First-principles data

Compound, Space group, Case, Theory, Remark, Result
gaseous Ta(NtBu)Cl3⁻, -, "doublet, anion of: (tert-butylimido)trichlorotantalum", ωB97X-D3(BJ), -, Hirshfeld charge of the tantalum atom 0.41 e; q_Hirshfeld(NtBu) -0.41 e; minimum Hirshfeld atomic charge q(Cl) -0.35 e; maximum Cl partial atomic charge (Hirshfeld) -0.29 e; Hirshfeld spin density on Ta 0.82; Hirshfeld spin population of the tert-butylimido group -0.01
the reaction CH2CH* → CH2* + CH* on Al-terminated RuAl(100), -, -, rev-vdW-DF2, not checked against measurements, ΔE_rxn (species adsorbed separately) 0.71 eV
the reaction Mo(PF3)6(g) + 2 SiCl4(g) + 4 H2(g) → MoSi2(s) + 6 PF3(g) + 8 HCl(g), -, -, ωB97M-V with measured sublimation enthalpies and rev-vdW-DF2's formation energy of the solid, this method missed its lab check, ΔH(298 K) of reaction 6.92 eV
Al, Fm-3m, Bi on Al's site, RPBE + defect scattering theory, -, dρ_0/dc (c → 0) 1.31 μΩ cm per at.%